DFT results

r2SCAN+rVV10 predicts that P42/mnm RuO2(100) on I4/mmm RbAgO(101) (remark: this method failed a lab check: work of separation) has a work of interfacial separation of 0.404 J/m^2.
r2SCAN+rVV10 gives a Fd3̄m CoCr₂O₄(110)/F4̄3m InP(110) stack a work of interfacial separation of 1.30 J/m^2, a smallest cross-interface atomic separation of 2.14 angstrom and a potential step due to the interface dipole of 0.127 eV.
r2SCAN+rVV10 predicts that a R3m MoS₂(0001)/Pnma SrCaGe(001) stack has a work of interfacial separation of 0.773 J/m^2, a smallest cross-interface atomic separation of 2.87 angstrom and a potential step due to the interface dipole of 2.16 eV.
r2SCAN+rVV10 gives P4/ncc Sr3SiO5(101) on C2/c BiO2(11-1) a work of interfacial separation of 1.35 J/m^2, a smallest cross-interface atomic separation of 2.19 angstrom and a potential step due to the interface dipole of -0.152 eV.
r2SCAN+rVV10 gives a P4₂/mnm MgF₂(110)/Fd3̄m Si(110) stack a work of interfacial separation of 0.832 J/m^2, a smallest cross-interface atomic separation of 1.79 angstrom and a potential step due to the interface dipole of -0.433 eV.
r2SCAN+rVV10 gives a Fm3̄m TiN(100)/P6₃/mmc AgCoO₂(101̄0) stack (remark: this method failed a lab check: work of separation) a work of interfacial separation of 1.55 J/m^2.
r2SCAN+rVV10 gives a P3̄m1 Mg₃Sb₂(101̄1)/P4₂/mnm SnO₂(100) stack a work of interfacial separation of 1.15 J/m^2, a smallest cross-interface atomic separation of 1.91 angstrom and a potential step due to the interface dipole of -1.70 eV.
r2SCAN+rVV10 predicts that a P6̄m2 WC(112̄0)/P6̄2m Pd₂Si(112̄1) stack has a work of interfacial separation of 3.39 J/m^2, a smallest cross-interface atomic separation of 1.88 angstrom and a work function difference (WC minus Pd₂Si) of -0.373 eV.
r2SCAN+rVV10 gives an Im3̄m Nb(111)/P6₃/mmc BaAgSb(0001) stack, coincidence cell 2 (remark: this method failed a lab check: work of separation) a work of interfacial separation of 1.62 J/m^2.
r2SCAN+rVV10 gives a P2₁3 FeSi(100)/I4̄2d AgGaSe₂(101) stack a work of interfacial separation of 1.36 J/m^2, a smallest cross-interface atomic separation of 2.28 angstrom and a potential step due to the interface dipole of 0.000777 eV.
r2SCAN+rVV10 gives P42/nmc ZrO2(101) on I4/mmm Ba2PbO4(112) a work of interfacial separation of 1.59 J/m^2, a smallest cross-interface atomic separation of 2.03 angstrom and a potential step due to the interface dipole of 1.52 eV.
r2SCAN+rVV10 gives a Pm3̄m SrTl(110)/F4̄3m GaAs(110) stack (remark: this method failed a lab check: work of separation) a work of interfacial separation of 1.31 J/m^2.